trigonal Cs2Br2Cl3F in P3m1, #156
functional: r²SCAN+D4
remark: doubtful: it includes the strain energy of another functional's geometry
E_form: -1.4 eV atom⁻¹

monoclinic SnMg3STeSe2 in Cm, #8
functional: PET-MAD-S 1.6 (machine-learned potential)
E_form: -1.1 eV atom⁻¹

monoclinic Ag3Na9Sb4O16 in P2, #3
functional: HSE06
E_form: -1.4 eV atom⁻¹

orthorhombic Al2GaPdRh2Hf3 in Amm2, #38
functional: HSE06
remark: doubtful: it includes the strain energy of another functional's geometry
E_form: -1.0 eV atom⁻¹

monoclinic Te2SeSO8 in Cm, #8
functional: PBEsol
E_form: -1.1 eV atom⁻¹

TaNb3Ti2C6 in C2/m
functional: PBEsol
E_form: -0.8 eV atom⁻¹

orthorhombic Sr3GeO in Imma, #74
functional: vdW-DF-cx
remark: doubtful: it includes the strain energy of another functional's geometry
E_form: -1.6 eV atom⁻¹

LaIrRhSnP in P4/nmm
functional: r2SCAN
E_form: -1.0 eV atom⁻¹

InPd2SbBi in C2/m
functional: SOGGA
E_form: -0.4 eV atom⁻¹

tetragonal HfGe2BiO8 in I-4m2, #119
functional: r²SCAN+D3(BJ)
E_form: -2.1 eV atom⁻¹

monoclinic W3Zr3C5 in Cm, #8
functional: revTPSS
remark: doubtful: it includes the strain energy of another functional's geometry
E_form: -0.6 eV atom⁻¹

monoclinic Ag4TeSeS4 in Cm, #8
functional: PBEsol
E_form: 0.0 eV atom⁻¹

tetragonal Al3Mn4Ta in P4/mmm, #123
functional: MACE-MPA-0 (machine-learned potential)
E_form: -0.3 eV atom⁻¹

GaAlSb2 in I-42d
functional: r²SCAN+D4
remark: doubtful: it includes the strain energy of another functional's geometry
E_form: -0.2 eV atom⁻¹

La8CoPd3 in R-3m
functional: MACE-MPA-0 (machine-learned potential)
remark: doubtful: it relaxed to a cell whose proportions differ from the given one's by over 8%
E_form: -0.4 eV atom⁻¹

tetragonal Cu2STe in I-42d, #122
functional: LDA
remark: doubtful: it includes the strain energy of another functional's geometry
E_form: -0.1 eV atom⁻¹